MnTiF6 [Fm-3m] | PBEsol+SOC | largest atomic spin magnetic moment 4.548 μB | maximum absolute site-resolved orbital moment m_orb 0.000 μB
Mg2Sc3Pd3 [P6_3/mcm], point defect Lu_{Sc}, substitution level 1/12 | r2SCAN | substitution energy -0.08 eV
CuGaCr4S8 [F-43m], point defect Cr_{i}×, 28 atoms/cell | PBEsol+DMFT (remark: not the ground state) | highest long-lived on-site d-electron moment in the paramagnetic (PM) phase 4.255 μB | instantaneous d-shell moment (maximum over sites) 4.348 μB
CaCrF5 [C2/c] | OFR2 | largest atomic spin magnetic moment 2.795 μB
InGaBi2 [I-42d], (110) surface, 6.9 Å film | PBEsol | work function Φ 4.30 eV
Rh2ZnGe [Fm-3m], (1 1 0) facet, 6.3 Å thick film | r2SCAN | avg. NN distance r_NN 2.544 angstrom | slab thickness between the outermost nuclei 4.669 angstrom | shortest nearest-neighbor distance 2.487 angstrom
Ta4WCr [P4/mmm], (1 1 0) facet, 9.0 Å thick film | HSE06 | average DOS within approximately ±0.2 eV of the Fermi level 0.643 states/eV per atom
Cs2LiYI6 [Fm-3m], neutral Li vacancy, 40-atom cell | r2SCAN+D3(BJ) (remark: doubtful: the moment doesn't fit the electron count, so bands are partly filled on this k-mesh) | total magnetization of the cell 0.500 μB | largest atomic spin magnetic moment 0.035 μB
HfZrCN [I-4m2], point defect Hf_{Zr}× (next to 4 C and 2 N), 32 atoms/cell | r2SCAN | average DOS within approximately ±0.4 eV of the Fermi level 0.228 states/eV per atom
ScHf2Zr3N6 [C2/m] | SOGGA (remark: doubtful: it includes the strain energy of another functional's geometry) | formation energy -2.02 eV per atom
Ga5N2P2As [Imm2] | PET-MAD-S 1.6+D3(BJ) (machine-learned potential) | Hill shear modulus 63.87 GPa | E_VRH 161.1 GPa | Poisson's ratio (Voigt–Reuss–Hill average) 0.261 | Vickers hardness (empirical model) 9.645 GPa | longitudinal wave velocity of the polycrystalline aggregate 6.167 km s⁻¹ | transverse acoustic velocity v_T in polycrystalline form 3.506 km s⁻¹
Ca2Pt2SiGe [P2_1] | r2SCAN | bulk modulus B 87 GPa
CoCuAl [F-43m], point defect Cd_{Cu}, substitution level 1/16 | r2SCAN | average DOS within approximately ±0.4 eV of the Fermi level 0.503 states/eV per atom | spin polarization ratio near the Fermi energy -25.25 % | total magnetization of the cell 28.41 μB | largest atomic spin magnetic moment 1.849 μB
MgCu2Se2 [R-3m], (11-20) facet, 15.7 Å thick film | HSE06 | electron affinity (EA) 4.00 eV
Sc3S4 [I4/mmm], point defect V_{Sc}× (site 2 of 2), 35-atom cell, Sc-rich growth conditions | HSE06 (remark: doubtful: it includes the strain energy of another functional's geometry) | formation energy E_f 2.81 eV
CdZn7SeTe7 [Pm], point defect V_{Te}× (site 1 of 7), 32 atoms/cell | HSE06 | computed width of the largest electronic gap close to E_F 1.201 eV | computed highest occupied to lowest unoccupied eigenvalue gap 1.201 eV